DFT results

Boltzmann equation in r2SCAN run on monoclinic NiO4Te (P21/c, #14), temperature: 750 finished: mean width of the phonons, as a share of their frequency, at 750 K by the Boltzmann equation in r2SCAN = 2.83 %, share of the lattice thermal conductivity that is tunnelling between modes at 750 K by the Boltzmann equation in r2SCAN = 6.56 %